First-principles data

Task: estimate the r2SCAN result for the (11-20) surface of SrAu3 (space group R-3m) (9.3 Å film).
Answer: γ_surf 0.78 J m-2

Q: What does r2SCAN+rVV10+SOC give for the (110) face of cubic Fr2PdH6 (space group No. 225) (slab thickness = 12.8 Å) (remark: doubtful: it includes the strain energy of another functional's geometry)?
A: The γ_surf is 0.22 J m-2.

Q: What does PBEsol give for triclinic Sr2CaPt6PdB2 (space group No. 2)?
A: The density of states within about 0.4 eV of the Fermi energy is 0.243 states/eV per atom.

Task: estimate the HSE06 result for the (100) face of orthorhombic Cu2O (space group No. 63) (slab thickness = 11.0 Å).
Answer: mean nearest-neighbor separation 1.844 angstrom, separation of the film's two opposite outermost atomic planes 10.08 angstrom and closest atom–atom distance 1.816 angstrom